Simulation summary

BaScAuS3 (space group Cmcm, #63), neutral Au_S (3-fold site), 36-atom cell, from the pure elements by DFT-HSE06 (remark: doubtful: it includes the strain energy of another functional's geometry) -> ΔE_f 3.34 eV
NaAgGa2Se4 (space group I-4, #82) by GW (G0W0 from PBEsol) -> calculated energy gap 1.92 eV
YScN2 (space group C2/m, #12), (010) facet, 14.9 Å film by HSE03 -> VBM depth below vacuum 3.34 eV
FePt4Ni4 (space group I4/mmm, #139) by PBEsol+DMFT -> largest screened d-shell local moment in the paramagnetic phase 2.784 μ_B, maximum equal-time d-shell moment 2.958 μ_B
BaNiRuGe2 (space group I-4m2, #119), (100) facet, 6.1 Å film by DFT-HSE06 (remark: doubtful) -> vacuum work function 3.30 eV
SrPtIn (space group P-62m, #189), (10-10) facet, 19.7 Å film by DFT-r2SCAN -> surface energy per unit area 0.82 J/m²
LaCr2P2 (space group I4/mmm), (101) surface, 3.6 Å film by rev-vdW-DF2 -> mean density of states in a window of roughly ±0.2 eV centred on E_F 0.907 states/eV per atom, spin polarisation near the Fermi level 3.00 %, largest single-site spin moment (m_max) 0.181 μ_B
Mg3Se2Te (space group Cc, #9), (010) facet, 19.4 Å film by DFT-PBEsol -> electron affinity χ 3.71 eV